Formula	Symmetry	Functional	Result
In5MgNi6	Immm, No. 71	DFT-r2SCAN	nearest-neighbour bond length d(Ni–In) 2.64 Å; nearest-neighbour bond length d(Mg–Ni) 2.72 Å
CdF6Pb	P-31c, No. 163	r2SCAN shifted to the HSE06 gap	direct absorption onset at α = 1 μm⁻¹ 4.84 eV; calculated offset of the absorption onset above the band gap 0.54 eV; direct absorption onset at α = 10 μm⁻¹ 5.25 eV; coefficient of direct absorption for 589 nm light 0.00 per μm; ideal solar cell efficiency for a 0.5 μm thick absorber with direct absorption only 0.0 %
B2Br8CsLi	R-3, No. 148	r2SCAN+rVV10	EFG asymmetry parameter η at the B site 0.00; B quadrupolar coupling constant CQ (absolute value) 0.121 MHz; highest-frequency B NQR line 0.061 MHz
K2NaO8	P-1, No. 2	DFT-r2SCAN	Na quadrupolar coupling constant CQ (absolute value) 1.45 MHz; highest-frequency Na NQR line 0.783 MHz